Calculated properties

* wz-AlN with a cation-site Lu concentration of 16.7%, (0001)-oriented film at +2% epitaxial strain, biaxial, one Al40Lu8N48 special quasirandom structure, uniform switching through the hexagonal layered (h-BN-type) phase: HSE06 on r2SCAN+rVV10 geometries computed bandgap (at the transition state) 3.37 eV
* Mg-doped layered hexagonal ZnO (16.7% of cation sites, layers held flat), epitaxial constraint: wurtzite-phase (0001), biaxial strain -2%, single quasirandom configuration, Zn40Mg8O48: r2SCAN+rVV10 (remark: the same calculation in HSE06 missed its lab check) computed bandgap (counting any defect levels) 1.68 eV
* TiO2 (anatase, 8 f.u.) with Ti partially replaced by 1 Zn and 1 W, lowest-energy configuration found, relaxed to zero stress, space group P-42m: DD-PBE0 on r2SCAN+rVV10 geometries (remark: not checked against measurements) computed bandgap 3.59 eV
* polar orthorhombic (Pca2_1) Hf0.5Zr0.5O2, Gd on 12.5% of cation sites, Ce on 6.25% of cation sites, compensating O vacancies on 3.12% of O sites, zero stress, single Hf13Zr13Gd4Ce2O62 SQS, lowest-energy unconstrained switching path found, 32 f.u. reversed: HSE06 on r2SCAN+rVV10 geometries (remark: the polar phase is strongly distorted; a more distorted form of the stress-free polar phase is lower; 4f levels left out) computed bandgap (at the transition state) 3.99 eV
* polar o-Hf0.5Zr0.5O2 with 18.8% of the cations replaced by Sn, no applied stress, one SQS realization with cell contents Hf13Zr13Sn6O64: DFT (r2SCAN) (remark: not checked against measurements) computed bandgap (counting any defect levels) 4.15 eV
* ZrO2:Sc (Pca2₁, 6.25% cation-site substitution, 1.56% of O sites vacant for charge balance), (001) film, in-plane biaxial strain +2%, a single quasi-random Zr30Sc2O63 configuration, best (lowest) unconstrained path found for reversing P in 32 f.u.: HSE06 on r2SCAN+rVV10 geometries computed bandgap (at the transition state) 5.13 eV
* Y:ZrO2, monoclinic P21/c, with Y on 6.25% of cation sites, compensating V_O on 1.56% and uncompensated V_O on 1.56% of O sites, no applied stress, one SQS realization with cell contents Zr30Y2O62: HSE06 on r2SCAN+rVV10 geometries (remark: not checked against measurements) computed bandgap (counting any defect levels) 2.29 eV
* Sc-doped layered hexagonal GaN (50% of cation sites, layers held flat), epitaxial constraint: wurtzite-phase (0001), biaxial strain +2%, single quasirandom configuration, Ga24Sc24N48: HSE06 on r2SCAN+rVV10 geometries (remark: this method missed its lab check) computed bandgap (counting any defect levels) 2.50 eV
* tetragonal (P42/nmc) HfO2 with Y on 18.8% of the cation sites and compensating vacancies on 4.69% of the O sites, stress-free, one quasi-random Hf26Y6O61 cell: DFT (r2SCAN) (remark: not checked against measurements; the tetragonal cell is distorted, and is tetragonal only on average; nearer to cubic than to tetragonal) computed bandgap (counting any defect levels) 4.73 eV
* 2D Ga2S3 monolayer of the α-In2Se3 structure type, relaxed from a polar start, fourfold metal below and sixfold above: HSE06 on r2SCAN+rVV10 geometries (remark: not checked against measurements) computed bandgap 2.75 eV
* anatase TiO2 with 3 Ti replaced by Ce in a supercell of 8 formula units, stress-free P1 structure, one SQS configuration: HSE06 on r2SCAN+rVV10 geometries (remark: not checked against measurements; the anatase cell is probably only metastable; the anatase cell is partly reconstructed; functionals give different forms of the anatase cell; the relaxation didn't fully converge) computed bandgap 2.71 eV
* tetragonal HfO2 (P42/nmc), epitaxial constraint: polar phase (011), biaxial strain -1%, orientation chosen by lowest energy for this phase: HSE06 on r2SCAN+rVV10 geometries (remark: not checked against measurements; the tetragonal cell is distorted, and is tetragonal only on average) computed bandgap 5.79 eV
* polar orthorhombic (Pca21) HfO2 with Gd on 12.5% of the cation sites and compensating vacancies on 3.12% of the O sites, (111) film at +2% biaxial strain, one quasi-random Hf28Gd4O62 cell: HSE06 on r2SCAN+rVV10 geometries (remark: not checked against measurements; 4f levels left out) computed bandgap (counting any defect levels) 5.36 eV
* Hf0.5Zr0.5O2 with the monoclinic P21/c structure, Al acceptors on 6.25% of the cation sublattice, O-site vacancies (1.56%) providing charge compensation, coherent with the (111) plane of the polar phase at +2% biaxial strain, in its own most stable orientation, one SQS supercell (Hf15Zr15Al2O63): DFT (PBEsol) (remark: not checked against measurements) computed bandgap (counting any defect levels) 3.82 eV
* rutile TiO2 with 1 Ti replaced by W and 2 O by N in a supercell of 8 formula units, stress-free Cm structure, most stable atomic arrangement found: DFT (PBEsol) (remark: not checked against measurements) computed bandgap 1.77 eV
* HfO2 (polar orthorhombic, No. 29) doped with La and Nb on 12.5% and 12.5% of the cation sites respectively, no applied stress, one SQS realization with cell contents Hf24La4Nb4O64: HSE06 on r2SCAN+rVV10 geometries (remark: not checked against measurements) computed bandgap (counting any defect levels) 4.51 eV
* (La, Nb):ZrO2, antipolar orthorhombic Pbca, La/(all cations) = 6.25%, Nb/(all cations) = 6.25%, no applied stress, one SQS realization with cell contents Zr28La2Nb2O64: DFT (PBEsol) (remark: not checked against measurements) computed bandgap (counting any defect levels) 3.07 eV
* polar orthorhombic (Pca21) Hf0.5Zr0.5O2 with uncompensated vacancies on 3.12% of the O sites, stress-free, one quasi-random Hf16Zr16O62 cell, uniform polarization reversal through the tetragonal structure: HSE06 on r2SCAN+rVV10 geometries computed bandgap (at the transition state) 1.99 eV
* Nd-doped layered hexagonal AlN (25% of cation sites, layers held flat), no applied stress, one SQS realization with cell contents Al36Nd12N48: DFT (PBEsol) (remark: the same calculation in HSE06 missed its lab check; 4f levels left out) computed bandgap (counting any defect levels) 1.61 eV
* antipolar orthorhombic (Pbca) HfO2 with Al on 12.5% of the cation sites, Ce on 6.25% of the cation sites and compensating vacancies on 3.12% of the O sites, stress-free, one quasi-random Hf26Al4Ce2O62 cell: HSE06 on r2SCAN+rVV10 geometries (remark: not checked against measurements) computed bandgap (counting any defect levels) 3.39 eV
* layered hexagonal (held flat) GaN with O on 6.25% of the anion sites and compensating vacancies on 2.08% of the cation sites, stress-free, Ga47N45O3 cell: HSE06 on r2SCAN+rVV10 geometries (remark: this method missed its lab check) computed bandgap (counting any defect levels) 2.82 eV
* tetragonal Hf0.5Zr0.5O2 (P42/nmc) whose cation sites are 12.5% La and 6.25% Ge and whose O sites are 3.12% vacant for charge compensation, no applied stress, one SQS realization with cell contents Hf13Zr13La4Ge2O62: HSE06 on r2SCAN+rVV10 geometries (remark: not checked against measurements; the tetragonal cell is distorted, and is tetragonal only on average) computed bandgap (counting any defect levels) 5.43 eV
* rock salt AlN with Mg on 8.33% of the cation sites and Ti on 8.33% of the cation sites, stress-free, one quasi-random Al40Mg4Ti4N48 cell: DFT (r2SCAN) (remark: the same calculation in HSE06 missed its lab check) computed bandgap (counting any defect levels) 1.57 eV
* rutile TiO2, (100) film clamped to the lattice of IrO2, space group Pnn2: HSE06 on r2SCAN+rVV10 geometries (remark: not checked against measurements) computed bandgap 3.67 eV